| Compound | Symmetry | Case | Theory | Result | lab value |
|---|---|---|---|---|---|
| SrY3Te4 | P63mc | - | r2SCAN | hyperbolic window width ΔE 0.00 eV; chroma 27; CIELAB L* 48; red–green coordinate a* 27; CIELAB b* 5; minimum ħω_p over polarizations 2.08 eV | - |
| SrGdTiVO6 | No. 4 | - | r2SCAN+U | minimum optical phonon frequency at q = 0 86 cm⁻¹ | - |
| Ta4NbRe3 | P4/mmm | - | PBEsol | average volume per atom 16.3 Å^3/atom | - |
| TiAl5 | No. 10 | - | r2SCAN | average volume per atom 15.9 Å^3/atom | - |
| SrMoO4 | P21/c | - | r2SCAN+U | formation energy -2.62 eV per atom | SrMoO4 (I41/a): formation enthalpy -370 kcal/mol (298 K) |
| AgGaSi2As2P2 | No. 81 | - | r2SCAN | density 4.43 g/cm^3; crystal binding energy relative to isolated atoms 3.63 eV per atom | - |
| delafossite CuCoO2 | No. 166 | treated as non-magnetic | r2SCAN+U | density 6.54 g/cm^3 | - |
| AcHO | No. 129 | - | r2SCAN | total magnetic moment per atom 0.00 μ_B/atom | - |
| Hf2IrCuGe2 | No. 122 | - | HSE06 | calculated smallest direct gap 0.90 eV; density 11.52 g/cm^3; decomposition energy ΔEd (compound minus competing phases) 79 meV atom⁻¹ | - |
| Ba13GeO14 | No. 11 | gap: HSE06, wavelength: 589, thickness: 500 | an independent-particle absorption spectrum (r2SCAN, shifted to HSE06's gap) | calculated optical absorption edge minus bandgap 0.00 eV; refractive index at 589 nm 2.04; birefringence Δn at 589 nm 0.125 | - |
| KZn2O2 | No. 139 | - | r2SCAN | ΔR between polarizations at 633 nm 5 points; average interband ε2 from 800 to 2500 nm 0.2; volume-normalized absorption cross-section of a small spherical particle in water, averaged over λ = 700–1350 nm 35.2 μm² per μm³; volume-normalized absorption cross-section of a small spherical particle in water, averaged over λ = 400–700 nm 9.3 μm² per μm³ | - |
| Ni2CrWO8 | No. 51 | - | r2SCAN | total magnetic moment per atom 0.00 μ_B/atom | - |